- rhombohedral HfZn3Ga3 (space group R-3m): r2SCAN meta-GGA shear modulus 51.5 GPa, Young's modulus 129 GPa, Poisson ratio 0.26, density 7.82 g/cm³, hydrostatic bulk modulus 87.4 GPa, universal anisotropy index 0.64
- C4H6CaN6O8P2 (space group P21/c): r2SCAN+rVV10 volume 11.2 Å³ per atom
- tetragonal Ca5TeSe4 (space group I4/m): r2SCAN+rVV10 hole mass (in the ab plane) 0.69 m_e, hole mass (along c) 0.83 m_e
- tetragonal La4ZrAs5 (space group I4): r2SCAN+rVV10 unscreened plasma energy of free electrons 2.79 eV, least unscreened plasma energy over polarisations 2.73 eV, lowest plasmon 0.85 eV, width of clear window above plasmon 0.00 eV, sunlight absorbed by an opaque piece 62 %, daylight through a 10 nm film 37 %
- triclinic C10H20CaN2O8S2 (space group P-1): r2SCAN+rVV10 elastic constant (C44) 22.2 GPa, elastic constant (C55) 22.1 GPa, elastic constant (C66) 12.8 GPa, elastic constant (C14) -1.7 GPa, elastic constant (C15) -7.2 GPa, elastic constant (C16) -2.7 GPa
- tetragonal Ta3Mn4Al (space group P4/mmm): r2SCAN meta-GGA magnetic moment 0.70 μB per atom
- CaLaRu2Si2 (space group P4mm): r2SCAN meta-GGA colour CIELAB (L*) 76, colour CIELAB (a*) -1, colour CIELAB (b*) 11, colour CIELAB (C*) 11
- tetragonal BaRuGe (space group P4/nmm): r2SCAN+rVV10 electrons per atom (filled shells, Ge 4p) 3.1, band centre from the Fermi level (filled shells, Ge 4p) -2.91 eV